DFT results

Within rev-vdW-DF2, the band of the rock of CH3 bonded to Si (mixed with the antisymmetric Si-C stretch of CH3 bonded to Si; the 2nd highest in wavenumber of 3 such; 2 modes per cell) at the reacting site after the step O-H* + SiMe3(NMe2) → O-SiMe3* + HNMe2 on (101)-oriented alpha-cristobalite SiO2 with 4.9 Q3 Si-OH surface sites per nm² (1.6 nm² per periodic cell) (remark: not checked against measurements; the product may have lower forms) is found to have an infrared intensity (per cell, field normal to the surface) of 1.1 km/mol.